First-principles data

β-Si3N4(0001) with 6.0 NH2 and 6.0 NH per nm², band of the symmetric C-H stretch of CH3 bonded to Si (2 modes per cell) at the reacting site after the step N-H* + SiMe3Cl → N-SiMe2Cl* + CH4, 1.5 nm² cell by rev-vdW-DF2 (remark: the product may have lower forms) -> average length of the stretching bonds 1.103 Å
Ca2Pd3Ge (R-3m) by RPBE + Boltzmann transport (remark: the same calculation in r2SCAN missed its lab check) -> a-axis phonon-limited resistivity at 295 K 19.6 μΩ·cm, phonon-limited electrical resistivity along c at 295 K 9.54 μΩ·cm, direction-averaged phonon-limited resistivity at 295 K 14.5 μΩ·cm
α-cristobalite SiO2(101) with 4.9 single silanols per nm², reaction O-HfCl3* + HCOOH → O-HfCl2(O2CH)* + HCl (co-reactant's ligand exchange; following O-H* + HfCl4 → O-HfCl3* + HCl; the grafted Hf is bonded to one O and one OH of the surface), 1.63 nm² cell by r²SCAN+rVV10 (remark: the saddle may be that of another motion) -> zero-point energy correction to the activation energy from the adsorbed state -0.13 eV, zero-point correction to E<sub>TS</sub>, with the separated reactants as the zero of energy -0.08 eV
wurtzite GaN alloyed with Ca and Ti at 8.33% and 8.33% of the cation sites, respectively, (0001) thin film under -2% biaxial strain, one quasirandom Ga<sub>40</sub>Ca<sub>4</sub>Ti<sub>4</sub>N<sub>48</sub> supercell by PBEsol (remark: the same calculation in HSE06 missed its lab check) -> calculated E<sub>gap</sub> (counting any defect levels) 1.72 eV
monoclinic zirconia, fluorine substitutional on oxygen, q = +1, 3-coordinate O site, point group C1 by HSE06 at r²SCAN's lattice -> ⟨d(F–Zr)⟩ over 2 Zr neighbors of the defect F 2.185 Å
cubic aluminum phosphide, carbon substitutional on aluminum by HSE06 (remark: a lower state may be missing; this method missed its lab check) -> (0/1+) charge transition level above the VBM 1.77 eV, (0/1+) charge transition level below the CBM 0.51 eV
GaAl<sub>3</sub>P<sub>4</sub> (No. 215), molybdenum substitutional on aluminum, alloy with ordered site occupancies by DD-RSH-CAM -> zero-phonon line energy E<sub>ZPL</sub> for capture of a hole by the defect with charge 0 1.37 eV, Franck-Condon shift d<sub>FC</sub> for capture of a hole by a center of charge 0 0.23 eV, ⟨ħω⟩ (h⁺ capture, initial q = 0) 39 meV, lower bound on the HR factor for hole capture at charge 0 5.9, classical nonradiative hole-trapping barrier (defect charge 0 before capture) 1.41 eV, vertical emission energy for radiative hole capture by the 0 state 1.14 eV
aqueous-phase scission of the Si-C linkage by HF with H<sub>3</sub>O⁺ in the Si(OSiH<sub>3</sub>)<sub>3</sub>-CH<sub>3</sub> cluster representing a low-κ organosilicate dielectric, microsolvated by 3 additional H2O, c(preassociated etchant) = 1 mol/L, associative path by PBE0-D3(BJ)/SMD//B3LYP-D4 (remark: this method missed its lab check) -> Gibbs free energy barrier at 25 °C (largest rise from the reactants or any preceding minimum) 176.6 kJ/mol, log10 of the per-bond transition state theory rate in s⁻¹ at 25 °C with 1 M preformed etchant complex -18.2